Simulation summary

low quartz (SiO2), substitutional arsenic on the silicon site adjacent to the oxygen self-interstitial, lowest formation energy configuration for each q by DD-r²SCAN (remark: not checked against measurements) -> lowest eigenvalue of the elastic dipole tensor in charge state +1, with the Fermi level at the VBM (positive for lattice expansion) -2.9 eV, intermediate principal value of the force dipole tensor (elastic dipole, positive for dilation of the crystal) in the +1 charge state, E_F at the valence band top -0.9 eV, maximum principal elastic dipole, charge +1, E_F − E_VBM = 0 (positive for expansion) 11.9 eV
N on O's site in amorphous InGaZnO4, at an O site originally bonded to Ga at 1.89 Å, Zn at 2.02 Å, In at 2.18 Å by HSE (remark: a learned potential made the glass; not checked against measurements, and a related check on crystals missed; the RPA puts such levels lower in energy; one site in one model) -> transition level (+/-) below E_c 1.11 eV
the gas-phase dissociative ionization e⁻ + AlCl(OH)2 → AlCl(OH)⁺ + OH + 2 e⁻ by r²SCAN-D4//ωB97X-D3(BJ) (remark: not checked against measurements) -> thermochemical threshold at 0 K 12.96 eV
a single Ta adatom on Si(100)-(2×1), with one H on each dimer atom, including any reaction with the surface by GGA-PBEsol (remark: the same calculation in r2SCAN+rVV10 missed its lab check; it reacts with the surface, and a lower structure may well be missing) -> E_b = E_slab + E_atom − E_slab+atom 5.91 eV
Mo(110) by RPBE -> E_vac − E_F 4.4 eV
hydroxylated (001) face of monoclinic-phase HfO2 with bridge-bonded OH at an areal density of 7.6 nm⁻², band of the Hf-Cl stretch of Cl bonded to two Hf (mixed with the skeletal bend at Hf bonded to Cl and six O; one mode per cell) at the reacting site after the step O-H* + HfCl4 → O-HfCl3* + HCl, A_cell = 1.1 nm² by r²SCAN+rVV10 (remark: such values missed their lab check in r2SCAN+rVV10; the product may have lower forms; less sure, as it couples to atoms that were held) -> ν̃_harm 322 cm^-1, ω_harm (D in place of H) 326 cm^-1
H-covered Ru(0001) (θ = 1 ML, fcc sites), Ti atom (in C8H25N4Ti, which has no bond to the surface; bonded to 4 N) of reacted Ti(NMe2)4 (turned into C8H25N4Ti (with H from the slab, with no bond to the surface)), coverage = 0.99/nm2 by RPBE ΔSCF on r²SCAN+rVV10 geometries (remark: not checked against measurements; other products may be lower; a charge-transfer final state, so the main line may lie higher; less sure for a transition metal in a compound) -> core-level Ti 2p3/2 binding-energy shift (relative to Ti bonded to 4 N in gaseous Ti(NMe2)4, after adding the adsorbate-free surface's work function) -0.04 eV
isolated Mn⁰–Mn⁰ atom pair, lowest-energy electronic solution found, vs. two non-interacting atoms by scalar-relativistic MP2 (remark: not checked against measurements; far from CCSD(T), as second order isn't enough) -> two-body interaction energy at 1 Å separation 47.24 eV, two-body interaction energy at 1.1 Å separation 20.99 eV, two-body interaction energy at 1.2 Å separation 4.159 eV, two-body interaction energy at 1.3 Å separation -7.070 eV, two-body interaction energy at 1.4 Å separation -14.27 eV, two-body interaction energy at 1.5 Å separation -20.33 eV